{"formula": "MgZnO2", "sg": "Pmc21", "case": "Ga on Zn's site, an ordered alloy, in the growth that favours it most, with chemical potentials relative to the elements of -0.48 eV for Ga and 0 eV for Zn", "xc": "r²SCAN with HSE06 band edges", "remark": "the host itself is unstable; the chemical potentials are unsure; not checked against measurements", "energy of formation for net charge +1 with the electron chemical potential at the VBM [eV]": -3.12, "formation energy with the Fermi level at midgap [eV]": -1.19}
{"formula": "elementary step Si₃H₈* → SiH₃SiHSiH₃* + H* on the Si termination of NbSi₂(101̄2) at 5.2 nm⁻² I precoverage", "case": "1.53 nm² cell", "xc": "optB88-vdW//rev-vdW-DF2", "remark": "the same calculation in rev-vdW-DF2 missed its lab check on clean surfaces' barriers; an adsorbed state may be short-lived; the layer rearranges into a higher form than its reference, and a lower one may exist", "energy barrier for the surface reaction from the adsorbed initial state [eV]": 0.51}
{"formula": "clean (111) surface of iridium", "case": "gain peak (mostly the antisymmetric deformation of CH3 bonded to Ir) in the infrared difference spectrum (after less before, reacting groups only, field normal to the surface, 20 cm-1 line width) of the step Pt(MeCp)Me3 → Pt(MeCp)Me2* + Me*, 1.0 nm² cell", "xc": "r²SCAN+rVV10", "remark": "such values missed their lab check in r2SCAN+rVV10; other bonds also changed, which the equation doesn't show; the product may have lower forms", "harmonic vibrational wavenumber ν̃ [cm^-1]": 1417}
{"formula": "anatase TiO₂(001) hydroxylated to 4.7 terminal OH groups/nm²", "case": "Cl atom (in ClMoO2; bonded to Mo) of the adsorbed product of the step O-H* + MoO2Cl2 → O-MoO2Cl* + HCl, coverage 0.78 per nm²", "xc": "r²SCAN+rVV10", "remark": "the real surface's full reconstruction is left out; the product may have lower forms", "height h above the top non-H atom of the adsorbate-free slab [Å]": 2.4}
{"formula": "an N dangling bond (backed by two Si) with added H near the interface of Si3N4 on the polar faces of Al0.25Ga0.75N", "case": "5.3 Å into the amorphous Si3N4 from interface 1, the metal face, (0001), of Al0.25Ga0.75N against Si3N4", "xc": "HISS", "remark": "one site in one model; a lower structure may be missing; not checked against measurements", "energy released on binding a free H atom with the Fermi level in the middle of the Al₀.₂₅Ga₀.₇₅N band gap [eV]": 4.42, "E_b vs. free H atom (E_F = E_c of Al₀.₂₅Ga₀.₇₅N, > 0 if bound) [eV]": 2.44}
{"formula": "surface reaction Si₂H₆(ads) → 2 SiH₃(ads) on Ni/Si-terminated NiSi(111) with 8.6 CO per nm² coadsorbed", "case": "1.16 nm² cell", "xc": "harmonic transition-state theory on r²SCAN+rVV10//rev-vdW-DF2", "remark": "the same calculation in rev-vdW-DF2 missed its lab check on clean surfaces' barriers; the surface itself rearranges; the layer rearranges into a higher form than its reference, and a lower one may exist; the saddle has no imaginary mode on a rigid slab; DFT didn't follow the whole path", "common logarithm of the rate constant of the back reaction in s⁻¹ per site, at 300 °C and unit coverages": -9.3}
{"formula": "MgO", "case": "gallium-gallium pair (GaMg–GaMg), charge -1, spin 1/2, about C2h symmetry, nucleus: Ga with 5 O at 2.13 to 2.44 Å, part of the defect and with the most spin, mean of 2 alike", "xc": "DD-PBE0 on HSE06 geometries", "remark": "this charge is never the stable one", "⁶⁹Ga quadrupole coupling constant [MHz]": 8.47, "Voronoi spin population of the atom [electrons]": 0.261}
{"formula": "bare CoSi2(111), ending in a Si-Co-Si trilayer", "case": "ordered monolayer of the carboxylic acid C11H5F17O2 (R-COOH → RCOO* + ½ H2, R = 1H,1H,2H,2H-perfluorodecyl), 2.73 molecules per nm², 1 per cell", "xc": "optB88-vdW on rev-vdW-DF2 geometries", "remark": "not checked against measurements; noisy by about 0.05 eV", "work function Φ of the uncoated substrate [eV]": 5.31}
{"formula": "a-Hf₂Si₂O₅N₂", "case": "one triplet O2 molecule, at one cell's lowest site, centred 2.42 Å from the nearest atom of the undisturbed glass, closest contact O to Hf 2.28 Å, at rest", "xc": "r²SCAN+rVV10", "remark": "a learned potential made the glass; the search can miss sites where the gas takes an electron or reacts; the gas is partly an ion, which semilocal DFT favours; some of the gas's spin passes to the glass", "net AIM charge on the molecule [e]": -0.60, "proportion of the isolated molecule's spin that remains localised on it": 0.62, "bond length of the molecule [Å]": 1.298, "maximum atomic displacement of the glass [Å]": 0.20, "distortion energy of the glass matrix [eV]": 0.57}
{"formula": "initially bare amorphous InGaZnO₄, then with 7.7 HCl per nm² added", "case": "recoil ejection of ZnCl from the surface, kick along the outward normal to the group ZnCl as a whole with ligands that it shared with its neighbours, which has 1 Zn-O, 2 Zn-Cl and 1 Cl-Zn bonds to the surface and whose Zn lies 0.91 Å below the highest atom, 1.16 nm² cell at 0 K, one trajectory after a recoil of 5.208 eV, the departing fragment being the kicked atoms with any ligands that hung on them, less any that have broken away", "xc": "r²SCAN molecular dynamics", "remark": "may be off, as the trajectory didn't conserve energy well; a learned potential made the glass", "greatest force pulling the departing fragment back [eV/Å]": 2.69, "height of the departing fragment above its starting position at the greatest restoring force [Å]": 0.71}
{"formula": "dissociation of adsorbed CO₂ into adsorbed CO and O on O-precovered Rh(111) (9.9 O atoms per nm²)", "case": "1.01 nm² cell", "xc": "optB88-vdW//rev-vdW-DF2", "remark": "the same calculation in rev-vdW-DF2 missed its lab check on clean surfaces' barriers; the layer rearranges into a higher form than its reference, and a lower one may exist; the search may have missed a lower arrangement of the layer", "reverse activation energy relative to the separately adsorbed products [eV]": 1.11}
{"formula": "GaAs", "case": "vacancy-silicon pair (VGa–SiAs), net spin 0 μB at charge 0 and 1 μB at charge -1", "xc": "DD-r²SCAN", "remark": "it has rearranged away from the named sites; the same atoms are lower as another defect; one charge is never the lowest (negative U); one vibration describes it poorly; from an extrapolated curve; such values missed their lab check", "Huang–Rhys S of the final charge state 0 after a vertical transition at the geometry of charge state -1": 25}
{"formula": "reaction 2 Ni(iPr-amd)2(g) + 5 Al(CH3)3(g) → Ni2Al3(s) + 2 Al(iPr-amd)(CH3)2(g) + 2 CH3CHCH2(g) + 2 CH3CCH(g) + 2 CH3CN(g) + 2 CH2NH(g) + 4 C2H2(g) + 23/2 H2(g) + CH4(g)", "case": "iPr-amd: N,N'-diisopropylacetamidinate", "xc": "ωB97M-V with measured sublimation enthalpies and rev-vdW-DF2's formation energy of the solid", "remark": "this method missed its lab check", "Δ_rH(298 K) [eV]": 13.09}
{"formula": "amorphous Ga-Zn oxide (Ga:Zn = 1:1)", "case": "Ga atom (with a share of the trapped electrons; neighbours O at 1.85, 1.85 and 1.94 Å; nearest metal Ga at 2.46 Å; 1.43 Å from the defect) at an O vacancy with one H 2.2 Å away (charge -1; as H on metal; the missing O was bonded to 2 Ga and 2 Zn; the metals nearest to the vacant site are Ga at 1.4 Å, Ga at 1.6 Å, Zn at 2.1 Å, Zn at 2.6 Å and Zn at 2.7 Å)", "xc": "HSE06 ΔSCF on r²SCAN geometries", "remark": "not checked against measurements; a learned potential made the glass; metals trap two of the electrons; without the cell's charged background, about 0.2 eV higher per unit of positive charge", "Ga 2p XPS binding energy shift vs. the mean over Ga atoms in the defect-free film [eV]": -0.49}
{"formula": "gas-phase oxidative addition Cu(hfac) + H2O → CuH(hfac)(OH)", "case": "hfac: hexafluoroacetylacetonate", "xc": "ωB97X-D3(BJ)", "remark": "a species has a lower, rearranged form", "Δ_rS(298 K, 1 bar) [J/(mol K)]": -146.3, "zero-point energy correction to the reaction enthalpy [kJ/mol]": 1.3}
{"formula": "(101) surface of α-cristobalite SiO₂ with 4.9 Q³ silanols per nm²", "case": "reaction Si-O-H* + Zr(NMe2)4 → Si-O-Zr(NMe2)3* + HNMe2 (next cycle's ligand exchange; following O-H* + SiCl4 → O-SiCl3* + HCl and then O-SiCl3* + H2O → O-SiCl2(OH)* + HCl and then O-SiCl2(OH)* + H2O → O-SiCl(OH)2* + HCl and then O-SiCl(OH)2* + H2O → O-Si(OH)3* + HCl; the grafted Si is bonded to one O of the surface), 1.63 nm² cell", "xc": "HSE06-D3(BJ)//r²SCAN+rVV10", "computed thin-slab band gap including surface states before the reaction [eV]": 7.65, "pre-reaction HOMO level of the slab relative to E_vac [eV]": -8.91, "vacuum-aligned lowest empty level of the slab before the surface reaction [eV]": -1.25, "computed final-state band gap E_g of the thin slab (with surface states, without any gas-phase product) [eV]": 4.58, "ε_HOMO of the product slab relative to the vacuum level after removal of any volatile product [eV]": -5.73, "post-reaction slab LUMO (vs. vacuum, any volatile product removed) [eV]": -1.15}
{"formula": "gaseous NbCl4(OSiMe3)", "case": "name: tetrachloro(trimethylsiloxo)niobium", "xc": "binary-encounter-Bethe (BEB) theory on G0W0 levels//ωB97X-D3(BJ)", "remark": "not checked against measurements", "total electron-impact ionization cross section at 12 eV [Å²]": 0.585, "total electron-impact ionization cross section at 15 eV [Å²]": 4.20, "total electron-impact ionization cross section at 20 eV [Å²]": 12.1, "total electron-impact ionization cross section at 30 eV [Å²]": 22.6, "total electron-impact ionization cross section at 50 eV [Å²]": 30.8, "total electron-impact ionization cross section at 70 eV [Å²]": 32.3}
{"formula": "ordered Hf₀.₅Zr₀.₅O₂", "sg": "Pc", "case": "tantalum-lanthanum pair (TaHf–LaHf), polar orthorhombic phase, Hf and Zr in alternate (001) planes, charge -1, spin 1/2, about C1 symmetry, nucleus: Zr with 7 O at 2.04 to 2.26 Å, 3.45 Å from the atom with the most spin", "xc": "DD-PBE0 on HSE06 geometries", "remark": "hardly checked against measurements for such a metal; the isotropic part is numerically unsure by about 3 MHz; the isotropic part lacks core polarization", "isotropic hyperfine parameter a for zirconium-91 [MHz]": -7.94}
{"formula": "lone Zr adatom at a square-microfaceted A step on Cu(111)", "xc": "transition-state theory on PBEsol with r²SCAN+rVV10's prefactor", "remark": "the same calculation in r2SCAN+rVV10 missed its lab check on barriers; the adatom is metastable, as it's lower once it enters or rearranges the surface", "rate constant k(25 °C) per path for descent of the step by hopping [s⁻¹]": 4.9e-10, "rate constant k(100 °C) per path for descent of the step by hopping [s⁻¹]": 1e-05, "rate constant k(250 °C) per path for descent of the step by hopping [s⁻¹]": 0.89, "rate constant k(400 °C) per path for descent of the step by hopping [s⁻¹]": 480}
{"formula": "perovskite-phase SrTiO₃ with Ba occupying 4 of the Sr sites in 8 formula units", "case": "one quasi-random cell, (110) film clamped to the lattice of SrRuO3, space group Cc, pseudocubic axes a ≤ b", "xc": "DFT-PBEsol", "remark": "the same calculation in r2SCAN+rVV10 missed its lab check; functionals give different space groups; for one orientation of the dopants; the cell is polar, so this may be a frozen ferroelectric's response; r2SCAN+rVV10 missed a lab check of how strain shifts anatase's soft mode; omits the quantum motion that keeps real SrTiO3 non-polar", "ω_soft (E ∥ a) [cm^-1]": 149, "soft-mode frequency along the b axis [cm^-1]": 149, "soft phonon frequency for polarization along c [cm^-1]": 66, "relative weight of the soft mode in the phonon part of the permittivity (E ∥ a)": 0.11, "proportion of the ionic dielectric response along b arising from the soft phonon": 0.11, "soft-mode fraction of the ionic dielectric constant along c": 0.93}
{"formula": "4H-SiC", "case": "titanium-magnesium pair (TiSi–MgSi), on the quasi-cubic site of Si and the quasi-cubic site of Si, net spin 1 μB at charge -1 and 0 μB at charge -2", "xc": "DD-r²SCAN", "remark": "such barriers missed their lab check, and real ones can be far lower", "classical thermal barrier for electron capture from the 1D configuration-coordinate model, starting charge state -1 [eV]": 1.77, "non-radiative electron-capture barrier by Marcus theory, starting from charge state -1 [eV]": 2.16, "Marcus-theory energy barrier to hole capture, initial charge -2 [eV]": 0.48}
{"formula": "polar orthorhombic HfO₂", "sg": "Pca2₁", "case": "fluorine-carbon pair (FO–CO), charge +2, spin 1/2, on the O site with 3 Hf at a mean 2.10 Å and the O site with 3 Hf at a mean 2.10 Å, about C1 symmetry, nucleus: O with 4 Hf at 2.12 to 2.23 Å, 4.61 Å from the atom with the most spin", "xc": "DFT-HSE06", "remark": "the electron may be partly the host's own", "¹⁷O A_iso [MHz]": -7.10, "electron–nuclear dipolar coupling constant T for ¹⁷O (A∥ = A_iso + 2T) [MHz]": -1.43, "C_Q(¹⁷O) [MHz]": -1.55, "quadrupolar asymmetry parameter η_Q": 0.08, "Voronoi spin population of the atom [electrons]": 0.009, "s-orbital spin population in the atom's PAW sphere [electrons]": 0.001}
{"formula": "clean (0001) surface of cobalt", "case": "Mg atom (bonded to 3 C, and to 3 Co of the surface) of intact adsorbed MgCp2, coverage 1.19 per nm²", "xc": "r²SCAN ΔSCF on r²SCAN+rVV10 geometries", "remark": "not checked against measurements; partly dissociated, with a bond stretched by over 18%; at best metastable, as a reacted form is lower", "core-level Mg 2p3/2 binding-energy shift (relative to Mg bonded to 10 C in gaseous MgCp2, after adding the adsorbate-free surface's work function) [eV]": -1.51, "initial-state part of the Mg 2p3/2 shift (relative to Mg bonded to 10 C in gaseous MgCp2, after adding the adsorbate-free surface's work function) [eV]": 1.31, "final-state (screening) part of the Mg 2p3/2 shift (relative to Mg bonded to 10 C in gaseous MgCp2, after adding the adsorbate-free surface's work function) [eV]": -2.82}
{"formula": "hexagonal La₂O₃", "case": "carbon-for-oxygen substitution (CO), net spin 1 μB at charge +5 and 0 μB at charge +4, in a metastable form at charge +4", "xc": "DFT-r2SCAN", "remark": "one charge is never the lowest (negative U); an unsure charge correction; this method missed its lab check", "E(5+/4+) - E_VBM [eV]": 1.76, "E_CBM - E(5+/4+) [eV]": 2.46}
{"formula": "sapphire (Al₂O₃)", "case": "zirconium-magnesium pair (ZrAl–MgAl), charge 0, atom: Mg with 6 O at 1.90 to 2.13 Å, part of the defect", "xc": "r²SCAN ΔSCF", "remark": "such values missed their lab check, which had only other elements; the frozen core may make Mg's shifts 10 to 20% too large", "Mg 2p binding energy minus that of magnesium substituting for aluminum in charge state -1 [eV]": 0.57, "initial-state Mg 2p binding-energy shift with respect to the Mg_Al defect with charge -1 [eV]": 0.60, "final-state screening term in ΔE_B(Mg 2p) relative to Mg_Al(q = -1) [eV]": -0.03}
{"formula": "O vacancy with added H near the interface of SiO₂ on the polar faces of GaN", "case": "1.2 Å into the amorphous SiO2 from interface 1, the Ga face, (0001), of GaN against SiO2", "xc": "TASK", "remark": "one site in one model; includes a wider rearrangement of the stack; the same calculation in HSE06 missed its lab check", "+1/-1 trap level above the GaN valence band edge [eV]": 2.30}
{"formula": "HF attack, with H₃O⁺, on the Si-Si bond of Si(OH)F-Si in water, at an edge site of a ten-atom Si cluster capped with H that models a Si(100) surface", "case": "3 further explicit waters, etchant at 1 mol/L, its parts already together, associative path", "xc": "LC-ωPBE-D3(BJ)/SMD//B3LYP-D4", "remark": "this method missed its lab check; in ωB97M-V/SMD it lies below a neighboring minimum, so is no barrier from that side", "Gibbs free energy of TS3 (2 H transfers) relative to the separated reactants at 25 °C [kJ/mol]": 90.8}
{"formula": "amorphous In-Ga-Zn oxide (In:Ga:Zn = 1:4:1)", "case": "Zn atom (bonded to 4 O; 2.73 Å from the defect) at interstitial H (charge -1; as a hydroxyl; nearest metals Ga at 2.4 Å, Ga at 2.6 Å, Zn at 2.7 Å, Ga at 2.8 Å and In at 3.0 Å)", "xc": "LAK on r²SCAN geometries", "remark": "such values missed their lab check; a learned potential made the glass; it may ionize in a larger cell; metals trap two of the electrons, and in HSE06 such forms are almost never as stable as charge +1", "zinc-67 quadrupolar coupling C_Q [MHz]": 16.9}
{"formula": "amorphous In-Ga-Zn oxide (In:Ga:Zn = 2:1:3)", "case": "O atom (bonded to 4 In; 2.71 Å from the defect) at an O vacancy holding one H (charge -1; as H on metal; the missing O was bonded to 2 In and 2 Zn; nearest metals In at 2.2 Å, In at 2.3 Å, Zn at 2.4 Å, Ga at 2.9 Å and Zn at 3.0 Å)", "xc": "HSE06 on r²SCAN geometries", "remark": "such values missed their lab check; a learned potential made the glass; it may ionize in a larger cell; metals trap two of the electrons, and in HSE06 such forms are almost never as stable as charge +1; the sign means little, as η is near 1", "C_Q (e²qQ/h) of ¹⁷O [MHz]": -2.40}
{"formula": "amorphous In₂O₃", "case": "O atom (bonded to 3 In; to 4 In without the defect; 2.84 Å from the defect) at an O vacancy with one H 3.8 Å away (charge -1; as H on metal; the missing O was bonded to 3 In; the metals nearest to the vacant site are In at 1.8 Å, In at 1.9 Å, In at 2.2 Å, In at 3.5 Å and In at 3.5 Å)", "xc": "LAK on r²SCAN geometries", "remark": "such values missed their lab check; a learned potential made the glass; it may ionize in a larger cell; metals trap two of the electrons, and in HSE06 such forms are almost never as stable as charge +1", "C_Q (e²qQ/h) of ¹⁷O [MHz]": 4.59}
{"formula": "clean (110) surface of molybdenum", "case": "band of the wag of NH2 bonded to two Mo (mixed with the twist of NH2 bonded to two Mo; the lower in wavenumber of 2 such; one mode per cell) at the reacting site after the step N2H4 → NH2* + NH2* (N2H4 dissociates at its N-N bond), 1.1 nm² cell", "xc": "rev-vdW-DF2", "remark": "not checked against measurements; the product may have lower forms", "surface-normal component of the infrared intensity per cell [km/mol]": 0.0}
{"formula": "aqueous cleavage of the Ge-O bond of Ge(GeH3)3-OH (a cluster model of germanium) by OH⁻", "case": "3 further explicit waters, etchant at 1 mol/L, associative path", "xc": "PBE0-D3(BJ)/SMD//B3LYP-D4", "remark": "this method missed its lab check; the change with temperature is unreliable; rough, as its top isn't a saddle", "log10 of the pseudo-first-order Eyring rate constant per bond in s⁻¹ at 80 °C and 1 mol/L etchant": 5.4}